DFT results

| formula | case | theory | remark | log10 of the reaction probability per collision from the gas (300 °C, if the layer doesn't block it) |
|---|---|---|---|---|
| *MoCl5 → *MoCl4 + *Cl on Mo(110) predosed with hydrogen to 5.3 atoms nm⁻² | 1.12 nm² of surface per periodic cell | harmonic transition-state theory on rev-vdW-DF2 | this method missed its lab check on clean surfaces' barriers; may be too fast, as any rise to the separated fragments isn't counted; further bonds break past the saddle | 0.0 |